{"formula": "Sn3VSe3Te5", "sg": "P3m1, trigonal", "xc": "rev-vdW-DF2", "electronic density of states near the Fermi level (within about 0.4 eV) [states/eV per atom]": 0.640, "spin polarisation of the electronic states near the Fermi level [%]": 16.19, "highest spin moment of any atom [μB]": 1.601}
{"formula": "Mo2IrNiSi2", "sg": "F-43m", "case": "at 8 GPa", "xc": "vdW-DF", "electronic density of states near the Fermi level (within about 0.4 eV) [states/eV per atom]": 0.925}
{"formula": "Pb5SnS5Te", "sg": "P3m1, trigonal", "xc": "LDA", "electronic density of states near the Fermi level (within about 0.4 eV) [states/eV per atom]": 0.095}
{"formula": "ZrTa3Pt2Ge4", "sg": "P1", "case": "P1 order with 44% unlike pairs", "xc": "HSE06", "electronic density of states near the Fermi level (within about 0.4 eV) [states/eV per atom]": 0.284}